Simulation summary

When rhombohedral barium titanate (+2% (0001) biaxial strain, out-of-plane dimension fixed) is calculated with PBE, the lowest zone-center optical phonon frequency (negative if imaginary) is 135.0 1/cm, the average high-frequency dielectric constant is 5.265, the n$_∞$ (orientational average) is 2.295 and the birefringence (n$_e$ − n$_o$) is -0.190. Experiment gives unstrained BaTiO3 (P4mm) an electronic permittivity of 5.76 (approximate, square of visible refractive index 2.4) and a refractive index of 2.4 (average index). Experiment gives unstrained BaTiO3 (tetragonal, P4mm) a size of the birefringence of 0.055 (single crystal, 298 K, negative, n_c - n_a = -0.055).